* Ni<sub>4</sub>Pt<sub>5</sub>Ag (P4/mmm, #123): r2SCAN plasma frequency 5.98 eV, rms Fermi velocity 4.73 ×10⁵ m/s, resistivity times mean free path 8.34 ×10⁻¹⁶ Ω m², lowest plasma frequency 4.48 eV, highest plasma frequency 6.60 eV, resistivity times mean free path along best axis 6.65 ×10⁻¹⁶ Ω m²
* KNa<sub>4</sub>CuO<sub>2</sub>Te (P4/mmm, #123): r2SCAN nearest neighbours (Cu–O) 1.78 Å, nearest neighbours (Na–O) 2.40 Å, nearest neighbours (K–O) 2.62 Å, nearest neighbours (Na–Te) 3.33 Å
* Mg<sub>2</sub>Pd<sub>5</sub>Si<sub>3</sub> (Cmc2<sub>1</sub>, #36): r2SCAN mean Bader charge (Mg) 1.64 e, mean Bader charge (Pd) -0.89 e, mean Bader charge (Si) 0.39 e
* Ce<sub>2</sub>Pt<sub>4</sub>Si<sub>2</sub>P (Cm, #8): r2SCAN states at the Fermi level 0.53 per eV per atom
* Ca<sub>3</sub>Co<sub>2</sub>O<sub>7</sub> (Cc, #9): r²SCAN+U distance to the next valence band of its spin 0.04 eV
* CuVTe2 (P21/m): r2SCAN log moment slope with log volume 0.54, hydrostatic bulk modulus 55.0 GPa
* NpB<sub>12</sub>H<sub>12</sub> (P1, #1): r2SCAN nearest neighbours (B–H) 1.18 Å, nearest neighbours (Np–H) 2.40 Å
* Sc6Au5Ga (Cmmm): r2SCAN interband ε2 (0.5 eV) 89, interband ε2 (0.75 eV) 43, interband ε2 (1 eV) 18, interband ε2 (1.25 eV) 13, interband ε2 (1.5 eV) 11, interband ε2 (2 eV) 9.2